formula, space group, case, theory, N(E) within ~0.4 eV of EF [states/eV per atom]
W3Cr2N5, No. 187, "Nb(W) defect (site 2 of 2), 1 in 12", DFT-LDA, 0.655
Ti3Ta3Si4, No. 5, "neutral Ti(Ta) defect (6-fold site), 30-atom cell", SG4, 0.410